Calculated properties

At the PBEsol level, a (111)-oriented film of Au (gold) (about 12 Å thick, with Ag for the outermost Au) (remark: doubtful) shows a height between the outermost atoms of 9.397 Å.
According to PBE, a substitutional As impurity at the Te site (As_{Te}) (6-fold site) in a sheet of Sb2Te3 (antimony telluride) (under -2% of biaxial strain in its plane, 3.7% As) has a height between the outermost atoms of 7.556 Å, a mean distance from the doped site to its 6 nearest neighbours of 2.982 Å and a change in area per atom of 0.000 %.
According to PBEsol, a substitutional In impurity at the Sn site (In_{Sn}) in a sheet of SnO (tin monoxide) (25% In) has a height between the outermost atoms of 2.323 Å, a mean distance from the doped site to its 4 nearest neighbours of 2.215 Å and a change in area per atom of 2.426 %.
At the r2SCAN level, a neutral S vacancy (V_{S}) in a sheet of ordered In0.5Ga0.5S0.5Se0.5 (36-atom cell) shows a height between the outermost atoms of 5.135 Å, a mean outward shift of the defect site's first shell of neighbours of -0.243 Å and a largest shift of a host atom of 0.283 Å.
According to PBEsol, a substitutional Pb impurity at the Sc site (Pb_{Sc}) in a sheet of S3 Sb1 Sc1 (14.3% Pb) has a height between the outermost atoms of 6.230 Å, a mean distance from the doped site to its 6 nearest neighbours of 2.836 Å and a change in area per atom of 1.545 %.
At the PBE level, a neutral Te antisite on the Pt site (Te_{Pt}) (next to 3 Se and 3 Te) in a sheet of ordered PtSe1.5Te0.5 (24-atom cell) shows a height between the outermost atoms of 9.247 Å, a mean outward shift of the defect site's first shell of neighbours of 0.261 Å and a largest shift of a host atom of 0.382 Å.
According to PBEsol, a neutral Se vacancy (V_{Se}) (site 2 of 5) in a sheet of S1 Se5 Sn3 (27-atom cell) has a height between the outermost atoms of 3.364 Å, a mean outward shift of the defect site's first shell of neighbours of 0.206 Å and a largest shift of a host atom of 0.254 Å.
According to PBE, a neutral Se vacancy in a sheet of PdSeO3 (20-atom cell) has a height between the outermost atoms of 3.922 Å, a mean outward shift of the defect site's first shell of neighbours of -0.220 Å and a largest shift of a host atom of 0.757 Å.